DFT results

[DFT (r2SCAN)] Ag5Ba2S6Y (C2/m), (010) face, Ag5Ba2S6Y termination above Ag5Ba2S6Y: E_surf = 0.7 J/m²
[DFT (r2SCAN)] O6Sc3Y (P21/m), (30-1) face, 2 O termination above O: E_surf = 1.2 J/m²
[DFT (r2SCAN)] HfLa4N5 (I4), (130) face, N termination above La4HfN3: E_surf = 0.8 J/m²
[DFT (r2SCAN)] Ge7Y3 (Cmmm), (110) face, half a layer of Ge termination above Ge and Ge: E_surf = 0.9 J/m²